First-principles data

MACE-MPA-0+D3(BJ) (machine-learned potential) predicts that GeSnSi$_2$O$_8$ (P3) has a formation enthalpy of -2.28 eV per atom.
LDA predicts that Y$_2$Sc$_3$N$_5$ (C2/m) (remark: doubtful: it includes the strain energy of another functional's geometry) has a formation enthalpy of -2.40 eV per atom.
PET-OMat-S (machine-learned potential) predicts that InGaSb$_2$ (P3m1) has a formation enthalpy of -0.10 eV per atom.
r2SCAN gives Mg$_4$SnSi$_3$N$_8$ (R3m) a formation enthalpy of -0.81 eV per atom.
AM05 predicts that PtNiGeSi (P2$_1$) (remark: doubtful: it includes the strain energy of another functional's geometry) has a formation enthalpy of -0.34 eV per atom.
PBEsol gives Cs$_2$PdPt$_2$Se$_4$ (Fmmm) a formation enthalpy of -0.71 eV per atom.
PBE predicts that InGaAsSb (Pmm2) has a formation enthalpy of -0.16 eV per atom.
r2SCAN predicts that CoAuSi2 (Pmn21) (remark: doubtful: it includes the strain energy of another functional's geometry) has a formation enthalpy of 0.00 eV per atom.